First-principles data

Compound & Symmetry & Functional & Electrons per atom (filled shells, K 3p) & Band centre from the valence band top (filled shells, K 3p) [eV] & Electrons per atom (filled shells, Bi 6s) & Band centre from the valence band top (filled shells, Bi 6s) [eV] & Electrons per atom (filled shells, Bi 6p) & Electrons per atom (filled shells, Al 3p) \\
\hline
AlBiK2Te4 & I-42m & r2SCAN+rVV10 & 6.0 & -14.36 & 2.0 & -10.97 & 2.6 & 1.8 \\